With r2SCAN+rVV10 with HSE06 band edges, we obtain for P2O5 (100)/Sr4P2O (001) a barrier height for holes going from P2O5 to Sr4P2O of -6.73 eV and a barrier height for electrons going from Sr4P2O to P2O5 of -1.03 eV.

Calculations on CaTiO3 (010)/Ba3GeO (010) with r2SCAN+rVV10 with HSE06 band edges yield a barrier height for holes going from CaTiO3 to Ba3GeO of -3.60 eV and a barrier height for electrons going from Ba3GeO to CaTiO3 of -0.256 eV.

With r2SCAN+rVV10 with HSE06 band edges, we obtain for K2S (110)/rhombohedral Al2O3 (01-12) a barrier height for holes going from K2S to Al2O3 of 1.88 eV and a barrier height for electrons going from Al2O3 to K2S of -2.96 eV.

With r2SCAN+rVV10 with HSE06 band edges, we obtain for SiO2 (101) (P41212)/CaCO3 (10-14) a barrier height for holes going from SiO2 to CaCO3 of -1.69 eV and a barrier height for electrons going from CaCO3 to SiO2 of -1.27 eV.

With r2SCAN+rVV10 with HSE06 band edges, we obtain for HfS2 (0001)/cubic GeTe (111) a barrier height for holes going from HfS2 to GeTe of -1.88 eV and a barrier height for electrons going from GeTe to HfS2 of -0.318 eV.

With r2SCAN+rVV10 with HSE06 band edges, we obtain for ZrSe2 (0001)/RbAu (110) a barrier height for holes going from ZrSe2 to RbAu of -1.39 eV and a barrier height for electrons going from RbAu to ZrSe2 of -0.720 eV.

With r2SCAN+rVV10 with HSE06 band edges, we obtain for Ar (111)/rhombohedral Al2O3 (0001) a barrier height for holes going from Ar to Al2O3 of -3.75 eV and a barrier height for electrons going from Al2O3 to Ar of -1.54 eV.

With r2SCAN+rVV10 with HSE06 band edges, we obtain for PrBr3 (10-10)/TlSbTe2 (0001) (remark: 4f levels left out) a barrier height for holes going from PrBr3 to TlSbTe2 of -3.87 eV and a barrier height for electrons going from TlSbTe2 to PrBr3 of 0.331 eV.